DFT results

rhombohedral ordered Mg0.6Zn0.4S0.6Se0.4 in R3m, rhombohedral; DFT-LDA; computed smallest direct gap 1.848 eV